When CoNi5Al6 (P2/m) (-0.8% biaxial strain in the (001) plane) is calculated with EAM (force field), the V/N is 11.3 Å³/atom.